First-principles data

the gas-phase ligand exchange InH2Cl + AlH3 → InH3 + AlH2Cl by ωB97X-D3(BJ) => length of the newly formed In–H bond in the first product 1.72 angstrom, MBO of the newly formed In–H bond in product 1 0.96, In Hirshfeld charge (first product) 0.45 e, d(Al–Cl) of the new bond in the second product 2.10 angstrom, Mayer bond index for the Al-Cl bond formed in the second product 1.18, Hirshfeld charge at the Al center of the second product 0.52 e
gas-phase ligand exchange between InHF2 and BH3 to form InH2F and BH2F by ωB97X-D3(BJ) => length of the newly formed In–H bond in the first product 1.70 angstrom, MBO of the newly formed In–H bond in product 1 0.95, In Hirshfeld charge (first product) 0.63 e, d(B–F) of the new bond in the second product 1.32 angstrom, Mayer bond index for the B-F bond formed in the second product 1.21, Hirshfeld charge at the B center of the second product 0.26 e